A sheet of SnSTe was studied in PBEsol, where its electronic DOS in a window of about ±0.2 eV centered on the Fermi energy equals 0.188 states/eV per atom.